Simulation summary

| compound | system | method | remark | result |
|---|---|---|---|---|
| Si | sulfur–oxygen defect pair (S_{Si}–O_{i}), charge +2, Cs symmetry, local vibrational mode: the 2nd highest of 2, mainly a stretch of Si-O | r2SCAN | - | harmonic wavenumber ν̃ 640 1/cm; vibrational wavenumber in the harmonic approximation using a cell with 64 sites and a single k point 648 1/cm; harmonic frequency ω with the defect oxygen atom labeled as ¹⁸O instead of ¹⁶O 636 1/cm |
| amorphous SiO2 with 4.1 OH per nm² | band of the antisymmetric Si-C stretch of CH3 bonded to Si (mixed with the rock of CH3 bonded to Si; skeletal bend at Si bonded to two C, N and O; one mode per cell) at the reacting site after the step O-H* + SiMe3(NMe2) → O-SiMe2(NMe2)* + CH4, 1.5 nm² cell | PBEsol | such values missed their lab check in r2SCAN+rVV10; one small patch, and a learned potential made the glass; the product may have lower forms | band position (harmonic approximation) 795 1/cm |